Simulation summary

VMg₂I₆ (#12), 2D sheet, thickness of 2 layers / rVV10 / net spin moment 0.3 μB per atom